Computed values

We ran DFT (PBEsol) on CSi$_7$ in R3 and found that its formation enthalpy is 0.23 eV per atom.